{"compound": "Si4O5N2 layer on Si(001)", "system": "Si dangling bond (backed by three Si, a centre of the Pb family) with N in place of the Si near the interface, located in Si, interface 1 at a distance of 0.9 Å", "method": "HISS", "remark": "one site in one model; not checked against measurements", "passivation reaction energy (negative if exothermic) exchanging atoms with N2 molecules and Si (Fermi level at mid-gap of Si) [eV]": -1.16}